DFT-r2SCAN predicts that a Zn atom (neighbours O at 1.93, 1.97 and 1.98 Å; nearest metal Ga at 2.93 Å; 1.94 Å from the defect) at an O vacancy (charge +1; the missing O was bonded to 1 In and 2 Zn; nearest metals Zn at 1.9 Å, Zn at 2.0 Å, In at 2.7 Å, Ga at 3.6 Å and Zn at 3.6 Å) in a-InGaZnO4 obtained at a quenching rate of 270 K ps⁻¹ (remark: not checked against measurements; a learned potential made the glass; the isotropic part lacks core polarization; this form is never the stable one in HSE06) has an isotropic ⁶⁷Zn hyperfine coupling of 254 MHz, a principal ⁶⁷Zn hyperfine value (smallest in size) of 245 MHz, a principal ⁶⁷Zn hyperfine value (middle in size) of 247 MHz and a principal ⁶⁷Zn hyperfine value (largest in size) of 270 MHz.
DFT-r2SCAN gives a Zn atom (neighbours O at 1.87, 1.92, 2.16 and 2.20 Å; nearest metal Zn at 2.84 Å; 4.93 Å from the defect) at an O vacancy (charge +1; the missing O was bonded to 4 Zn; nearest metals Zn at 1.6 Å, Zn at 2.1 Å, Zn at 2.7 Å, Zn at 2.7 Å and Ga at 3.2 Å) in amorphous Ga-Zn-O with Ga:Zn = 1:5 (remark: not checked against measurements; a learned potential made the glass; the isotropic part lacks core polarization; this form is never the stable one in HSE06) an isotropic ⁶⁷Zn hyperfine coupling of 8.8 MHz, a principal ⁶⁷Zn hyperfine value (smallest in size) of 7.8 MHz, a principal ⁶⁷Zn hyperfine value (middle in size) of 8.6 MHz and a principal ⁶⁷Zn hyperfine value (largest in size) of 9.9 MHz.
LAK on r2SCAN geometries predicts that a Zn atom (neighbours O at 1.93, 1.95, 1.99 and 2.03 Å; nearest metal Zn at 2.75 Å; 4.84 Å from the defect) at an O vacancy (charge +1; the missing O was bonded to 4 Zn; nearest metals Zn at 1.9 Å, Zn at 2.0 Å, Zn at 2.8 Å, Zn at 2.9 Å and Zn at 3.2 Å) in amorphous In-Ga-Zn-O (In:Ga:Zn = 1:3:6) (remark: not checked against measurements; a learned potential made the glass; the isotropic part lacks core polarization; this form is never the stable one in HSE06) has an isotropic ⁶⁷Zn hyperfine coupling of 9.5 MHz, a principal ⁶⁷Zn hyperfine value (smallest in size) of 8.9 MHz, a principal ⁶⁷Zn hyperfine value (middle in size) of 9.0 MHz and a principal ⁶⁷Zn hyperfine value (largest in size) of 10.5 MHz.
HSE06 on r2SCAN geometries gives a Zn atom (neighbours O at 1.86 and 1.98 Å; nearest metal Zn at 2.69 Å; 4.74 Å from the defect) with the most spin in its sphere at an O vacancy holding one H (charge 0; as H on metal; the missing O was bonded to 1 Ga and 2 Zn; nearest metals Ga at 1.8 Å, Zn at 1.9 Å, Zn at 2.1 Å, Zn at 3.0 Å and Ga at 3.4 Å) in amorphous Ga-Zn-O with Ga:Zn = 1:2 (remark: not checked against measurements; a learned potential made the glass; the isotropic part lacks core polarization; this form is never the stable one in HSE06) an isotropic ⁶⁷Zn hyperfine coupling of 561 MHz, a principal ⁶⁷Zn hyperfine value (smallest in size) of 548 MHz, a principal ⁶⁷Zn hyperfine value (middle in size) of 551 MHz and a principal ⁶⁷Zn hyperfine value (largest in size) of 586 MHz.
DFT-r2SCAN gives a Zn atom (neighbours O at 1.93, 1.96 and 1.98 Å; nearest metal Ga at 2.91 Å; 2.03 Å from the defect) at an O vacancy (charge +1; the missing O was bonded to 2 Ga and 1 Zn; nearest metals Ga at 1.9 Å, Zn at 2.0 Å, Ga at 2.2 Å, Ga at 3.7 Å and Zn at 3.9 Å) in amorphous In-Ga-Zn-O (In:Ga:Zn = 1:3:2) (remark: not checked against measurements; a learned potential made the glass; the isotropic part lacks core polarization; this form is never the stable one in HSE06) an isotropic ⁶⁷Zn hyperfine coupling of 120 MHz, a principal ⁶⁷Zn hyperfine value (smallest in size) of 113 MHz, a principal ⁶⁷Zn hyperfine value (middle in size) of 116 MHz and a principal ⁶⁷Zn hyperfine value (largest in size) of 131 MHz.
HSE06 on r2SCAN geometries gives a Zn atom (neighbours O at 1.95, 1.95 and 2.05 Å; nearest metal Ga at 2.64 Å; 4.6 Å from the defect) at an O vacancy holding one H (charge 0; as H on metal; the missing O was bonded to 2 Ga and 2 Zn; nearest metals Zn at 1.9 Å, Zn at 2.0 Å, Ga at 2.4 Å, Ga at 2.4 Å and Zn at 3.1 Å) in amorphous Ga-Zn-O with Ga:Zn = 1:1 (remark: not checked against measurements; a learned potential made the glass; the isotropic part lacks core polarization; this form is never the stable one in HSE06) an isotropic ⁶⁷Zn hyperfine coupling of 199 MHz, a principal ⁶⁷Zn hyperfine value (smallest in size) of 189 MHz, a principal ⁶⁷Zn hyperfine value (middle in size) of 190 MHz and a principal ⁶⁷Zn hyperfine value (largest in size) of 217 MHz.